Computed values

At the DFT-PBEsol level, alpha-quartz SiO₂ (+2.4% biaxial strain parallel to (0001)) (remark: doubtful) shows a directional harmonic mean hole mass ⟨1/mh*⟩⁻¹ of 3.480 m₀.

At the PBE+D3(BJ) level, In₆Se₅S (Cm, No. 8) shows a directional harmonic mean hole mass ⟨1/mh*⟩⁻¹ of 0.127 m₀.

According to revPBE, TlO₄Cl (F4̄3m, No. 216) (+0.75% biaxial strain parallel to (110)) (remark: doubtful) has a directional harmonic mean hole mass ⟨1/mh*⟩⁻¹ of 3.545 m₀.

At the DFT-PBE level, InGaO₃ II shows a directional harmonic mean hole mass ⟨1/mh*⟩⁻¹ of 1.598 m₀.

At the rev-vdW-DF2 level, HfZr₂S₆ (P3̄m1, No. 164) ([11̄00]–[112̄0] shear strain: +0.75%) shows a directional harmonic mean hole mass ⟨1/mh*⟩⁻¹ of 0.697 m₀, a ΔE vs. the undeformed cell of 0.238 meV/atom and a τ_shear of 0.421 GPa.

According to DFT-PBEsol, ScIn₂GaO₆ (R3, No. 146) (+0.75% biaxial strain parallel to (0001)) has a directional harmonic mean hole mass ⟨1/mh*⟩⁻¹ of 1.671 m₀, a ΔE vs. the undeformed cell of 1.289 meV/atom and an average in-plane stress (σxx + σyy)/2 (tensile > 0) of 2.570 GPa.

According to DFT-PBEsol, Li₂H₆SeSO₁₀ (P1, No. 1) (+1.6% biaxial strain parallel to (010)) (remark: doubtful) has a directional harmonic mean hole mass ⟨1/mh*⟩⁻¹ of 4.638 m₀.

At the DFT (r2SCAN) level, InGa2Al2N5 (R3m) (-2.4% biaxial strain in the (11-20) plane, other dimensions held) shows a directional harmonic mean hole mass ⟨1/mh*⟩⁻¹ of 0.727 m₀, a ΔE vs. the undeformed cell of 21.05 meV/atom and an average in-plane stress (σxx + σyy)/2 (tensile > 0) of -12.19 GPa.

At the DFT-PBEsol level, Sc₃YIn₂Ga₃N₉ (P31m, No. 157) (uniaxial strain ∥ [11̄00]: -3%, transverse dimensions constant) (remark: doubtful) shows a directional harmonic mean hole mass ⟨1/mh*⟩⁻¹ of 0.613 m₀.

According to PBEsol+D3(BJ), ordered Mg₀.₅Zn₀.₅O (R3m, No. 160) (+2.4% biaxial strain parallel to (0001)) (remark: doubtful) has a directional harmonic mean hole mass ⟨1/mh*⟩⁻¹ of 0.675 m₀.

At the AM05 level, cubic K₂SnBr₆ (+1.6% biaxial strain parallel to (001)) (remark: doubtful) shows a directional harmonic mean hole mass ⟨1/mh*⟩⁻¹ of 1.123 m₀.

According to PBE+D3(BJ), trigonal Se (+2.4% biaxial (0001) strain at constant perpendicular cell length) has a directional harmonic mean hole mass ⟨1/mh*⟩⁻¹ of 0.282 m₀, a ΔE vs. the undeformed cell of 3.209 meV/atom and an average in-plane stress (σxx + σyy)/2 (tensile > 0) of 0.886 GPa. Measurements on unstrained Se (trigonal, P3121) find a hole mass of 1.4 m_e (density-of-states).

According to DFT-PBEsol, Na4Br3Cl (Pm-3m) has a directional harmonic mean hole mass ⟨1/mh*⟩⁻¹ of 1.014 m₀.

At the DFT-PBE level, ordered K₀.₅Li₀.₅TaO₃ (Pmm2, No. 25) (remark: doubtful) shows a directional harmonic mean hole mass ⟨1/mh*⟩⁻¹ of 1.686 m₀.

At the LAK level, CsAuC₂N₂ (R3̄, No. 148) shows a directional harmonic mean hole mass ⟨1/mh*⟩⁻¹ of 1.728 m₀.

According to optB86b-vdW, WTeMoO9 (P-3m1) (P-3m1 order with 100% unlike pairs) (remark: doubtful) has a directional harmonic mean hole mass ⟨1/mh*⟩⁻¹ of 1.532 m₀.

According to DFT-PBEsol, CaHfO₃ (Pm3̄m, No. 221) (at the lattice parameters of CaTiO₃) has a directional harmonic mean hole mass ⟨1/mh*⟩⁻¹ of 0.527 m₀.

According to DFT (r2SCAN), rock-salt RbBr (Fm-3m) (at 2 GPa) has a directional harmonic mean hole mass ⟨1/mh*⟩⁻¹ of 1.292 m₀ and a melting point of 1105 K. In the lab, RbBr (B1, Fm-3m) at ambient pressure shows a melting point of 680 °C.

At the DFT-PBEsol level, Si₂N₂O (Cmc2₁, No. 36) shows a directional harmonic mean hole mass ⟨1/mh*⟩⁻¹ of 2.376 m₀.

At the DFT-PBEsol level, LaNaOS (P4/nmm, No. 129) shows a directional harmonic mean hole mass ⟨1/mh*⟩⁻¹ of 0.749 m₀.

According to DFT (r2SCAN), Sc₄GeTe₇ (P3̄m1, No. 164) has a directional harmonic mean hole mass ⟨1/mh*⟩⁻¹ of 0.408 m₀.

At the DFT-PBEsol level, tetragonal PbTiO3 (P4mm) (+3% uniaxial strain along [001]) shows a directional harmonic mean hole mass ⟨1/mh*⟩⁻¹ of 0.490 m₀, a ΔE vs. the undeformed cell of 0.329 meV/atom and a uniaxial stress (+ tensile, − compressive) of 0.329 GPa.

At the PBEsol+D3 level, S (P3₂21, No. 154) (+0.75% biaxial strain parallel to (0001)) shows a directional harmonic mean hole mass ⟨1/mh*⟩⁻¹ of 1.427 m₀, a ΔE vs. the undeformed cell of 0.294 meV/atom and an average in-plane stress (σxx + σyy)/2 (tensile > 0) of 0.272 GPa.

At the DFT-PBEsol level, hexagonal diamond (C) (+1% biaxial strain parallel to (0001)) shows a directional harmonic mean hole mass ⟨1/mh*⟩⁻¹ of 0.456 m₀, a ΔE vs. the undeformed cell of 4.378 meV/atom and an average in-plane stress (σxx + σyy)/2 (tensile > 0) of 12.64 GPa. As measured, unstrained C (diamond, Fd-3m) has a hole mass of 0.75 m_e (Hall effective mass).